Formula, Space group, System, Functional, Result
TaVN2, P-6m2, "(0001) biaxial strain, ε = +1%", r²SCAN, density of states N(E) averaged over approximately EF ± 0.2 eV 0.068 states/eV per atom; strain energy 4.763 meV per atom; mean biaxial stress (tension positive) 7.814 GPa
VW3CN3, P3m1, -, GGA-PBE, ΔHf -0.50 eV per atom
CoNiSi2, Pmc21, -, GGA-PBEsol, unit-cell parameter a 3.107 Å; lattice constant b 5.750 Å; unit cell dimension c 5.190 Å; crystal density 6.224 g/cm^3; average nearest-neighbor distance 2.256 Å
SnSrHf2O6, P4/mmm, -, GGA-PBEsol, hole conductivity effective mass (directional harmonic mean) 0.482 m_e